Computed values

When the reaction SiH3CH3* → CH3* + SiH3* on Ru/Si-terminated CsCl-type RuSi(110) precovered with 3.1 PF3 per nm² (in-plane cell area 0.97 nm²) is calculated with RPBE//rev-vdW-DF2 (remark: it may split as it lands; the surface itself rearranges), the forward activation barrier from the adsorbed reactant is 1.48 eV.